Calculated properties

Q: What does SevenNet-l3i5 (machine-learned potential) give for orthorhombic YIrSn (space group No. 62)?
A: The enthalpy of formation is -0.83 eV atom⁻¹.

Q: What does SevenNet-0 (machine-learned potential) give for monoclinic Y3Sc2AlN6 (space group No. 8)?
A: The enthalpy of formation is -1.62 eV atom⁻¹.

Task: estimate the DFT-PBEsol result for triclinic Ta3VO10 (space group No. 1).
Answer: enthalpy of formation -2.68 eV atom⁻¹

Task: estimate the r2SCAN+D3(BJ) result for monoclinic GaAl5As4Sb2 (space group No. 3) (remark: doubtful: it includes the strain energy of another functional's geometry).
Answer: enthalpy of formation -0.44 eV atom⁻¹

Q: What does SevenNet-l3i5 (machine-learned potential) give for orthorhombic Ba5SrZrO8 (space group No. 71)?
A: The enthalpy of formation is -2.72 eV atom⁻¹.

Q: What does DFT-r2SCAN give for trigonal Pt2PdTe3Se3 (space group No. 157) (remark: doubtful: it includes the strain energy of another functional's geometry)?
A: The enthalpy of formation is -0.39 eV atom⁻¹.

Q: What does BEEF-vdW give for orthorhombic Co3Al2B2 (space group No. 65) (remark: doubtful: it includes the strain energy of another functional's geometry)?
A: The enthalpy of formation is -0.39 eV atom⁻¹.

Task: estimate the PET-OMat-S (machine-learned potential) result for orthorhombic Y4Zr4Bi3Sb (space group No. 38).
Answer: enthalpy of formation -0.63 eV atom⁻¹